{"formula": "an α-In2Se3-type monolayer of AlGaTe3 (Te-Al-Te-Ga-Te from the bottom)", "case": "the polar form is the one with its fourfold metal below, lowest form kept from a search in a 2×2 cell, on the polar form's lattice, space group P3m1", "xc": "r2SCAN+rVV10", "remark": "not checked against measurements; the polar form is unstable; only roughly relaxed, and may have returned to the polar or another known form", "unsigned electrostatic potential step across it [V]": 1.26, "height difference h between the uppermost and lowermost atomic planes [Å]": 6.82}
{"formula": "β-Ga2O3", "case": "complex of a F-on-O substitution and a Li-on-Ga substitution (F_O–Li_Ga), charge +1, spin 1, on the Ga site with 4 O at a mean 1.84 Å and the O site with 3 Ga at a mean 1.91 Å, about Cs symmetry, nucleus: Ga with 6 O at 1.93 to 2.07 Å, 2.01 Å from the atom with the most spin, mean of 2 alike", "xc": "DD-PBE0 on HSE06 geometries", "remark": "the isotropic part lacks core polarization", "A_iso(⁶⁹Ga) [MHz]": -28.3, "Ga-69 dipolar hyperfine constant A_dip (A∥ = A_iso + 2A_dip) [MHz]": -0.28}
{"formula": "gas-phase abstraction Rh(EtCp)(cod) + CH3 → Rh(cyclo[CH2CH2CHCHCH2CHCHCH])(EtCp) + CH4", "case": "cod: 1,5-cyclooctadiene", "xc": "ωB97X-D3(BJ)", "activation entropy ΔS‡ at 298 K and 1 bar for the doublet pathway from isolated reactants [J/(mol K)]": -135.4, "ΔZPE‡ (doublet, relative to separated reactants) [kJ mol⁻¹]": -3.5}
{"formula": "shorted parallel-plate capacitor made of (0001)-oriented WZ Al0.67Sc0.33N and (111)-oriented, titanium-terminated TiN electrodes", "case": "8 cation planes thick, ordered alloy with zigzag chains of the rarer cation, rock-salt TiN strained to fit the film, single domain, with In in place of all the outermost cations at its top interface, at the top electrode", "xc": "PBEsol on r2SCAN+rVV10 geometries", "remark": "the same calculation in r2SCAN+rVV10 missed its lab check; the electrode is strained by up to 5.6%; an interface reacted; includes any change in the interface's bonding", "change in electron Schottky barrier height on polarization reversal (P away from minus toward the electrode) [eV]": 0.71}
{"formula": "interstitial H near the interface of GeO2 on Ge(001)", "case": "7.7 Å into the Ge from interface 2, bonded to 2 Ge at charge +1, bonded to 1 Ge at charge -1", "xc": "HSE06", "remark": "one site in one model; a metastable level; its depth differs with its charge; this method missed its lab check", "E(0/-1) − EV, with EV of Ge [eV]": 0.22, "EC − Et (0/-1, Ge) [eV]": 0.45, "0/-1 trap level above the valence band edge of amorphous GeO2 [eV]": 3.41, "thermodynamic transition level (0/-1), energy below the conduction band minimum of amorphous GeO2 [eV]": 1.77}
{"formula": "gallium arsenide (GaAs)", "case": "complex of As on the Ga site and a B-on-Ga substitution (As_Ga–B_Ga), charge +1, spin 1/2, about Cs symmetry, nucleus: As with 1 As at 2.49 Å and 3 Ga at 2.49 Å, 4.15 Å from the atom with the most spin, mean of 2 alike", "xc": "PBEsol on HSE06 geometries", "remark": "the isotropic part lacks core polarization; in a test radical the isotropic part was over 25% off the all-electron value", "A_iso(⁷⁵As) [MHz]": 31.8, "b(⁷⁵As) (anisotropic hf term, A∥ = a + 2b) [MHz]": 24.5}
{"formula": "amorphous In-Zn oxide (In:Zn = 1:2)", "case": "H atom (of a hydroxyl; nearest O at 0.970 and 2.68 Å; its O has Zn at 2.00 Å (which has 4 O), Zn at 2.03 Å (4 O), Zn at 2.13 Å (4 O)) at interstitial H (charge -1; as a hydroxyl; nearest metals Zn at 2.3 Å, In at 2.4 Å, Zn at 2.5 Å, Zn at 2.6 Å and In at 3.1 Å)", "xc": "LAK on r2SCAN geometries", "remark": "such values missed their lab check, which had only other elements; a learned potential made the glass; it may ionize in a larger cell; metals trap two of the electrons, and in HSE06 such forms are almost never as stable as charge +1; includes a lasting rearrangement of the glass", "²H C_Q [MHz]": 0.288, "asymmetry parameter η of the electric field gradient tensor": 0.04}
{"formula": "ferroelectric orthorhombic (Pca2_1) Hf0.5Zr0.5O2(111) sandwiched between short-circuited Pt(111) electrodes", "case": "6 cation planes thick, ordered alloy, fcc Pt strained to fit the film, abrupt single-domain model, polarization counted from cubic fluorite, with Al in place of all the outermost cations and 1/2 O removed for each outermost cation at its top interface, polarized away from the top interface", "xc": "HSE06 band edges on the r2SCAN+rVV10 line-up", "remark": "this method missed its lab check; an electrode reconstructed", "φBn at the interface where P points from the electrode into the film [eV]": 2.83, "electron Schottky barrier height with polarization pointing toward the interface [eV]": 2.75, "hole injection barrier at the electrode from which the polarization points away [eV]": 2.87, "depth of the valence-band maximum below the electrode Fermi level (P toward the interface) [eV]": 2.95}
{"formula": "reaction MoBr4(g) + NH3(g) → MoN(s) + 1/2 Br2(g) + 3 HBr(g)", "xc": "RPBE//rev-vdW-DF2", "remark": "this method missed its lab check, putting depositions too far uphill", "ΔE_elec of reaction [eV]": 1.88, "Gibbs free energy change at 200 °C for gaseous reactants and products each at 1 bar [eV]": 0.85, "Gibbs free energy change at 300 °C for gaseous reactants and products each at 1 bar [eV]": 0.71, "Gibbs free energy change at 400 °C for gaseous reactants and products each at 1 bar [eV]": 0.56}
{"formula": "the sublimation Os2(C5H4Me)2(CO)4(s) → Os2(C5H4Me)2(CO)4(g)", "case": "molecular crystal, space group P21/c, 2 formula units per primitive cell, hypothetical packing copied from the Ru analogue", "xc": "PBE0-D4//rev-vdW-DF2", "remark": "the same calculation in rev-vdW-DF2 missed its lab check on differences between like compounds", "vibrationless sublimation energy Δ_subE at 0 K [kJ mol⁻¹]": 137.0, "subl. enthalpy (298 K) [kJ mol⁻¹]": 132.1, "dispersion component (D4) of the static energy of sublimation [kJ mol⁻¹]": 122.4}
{"formula": "OH on Si-terminated HfSi(210) (b < c < a setting)", "xc": "optB88-vdW//rev-vdW-DF2", "remark": "the same calculation in rev-vdW-DF2 missed its lab check", "formation energy relative to H2O(g) and H2(g) [eV]": -1.37}
{"formula": "CaTiO3 in the perovskite structure with 1 H_i and 1 Ti-site In per 8 f.u.", "case": "most favorable arrangement found, P1 symmetry, no external stress", "xc": "r2SCAN+rVV10", "remark": "not checked against measurements", "proportion of the valence band edge derived from oxygen states": 0.88, "proportion of the valence band edge derived from indium states": 0.07, "normalized projection of the CBM onto Ti atoms": 0.94}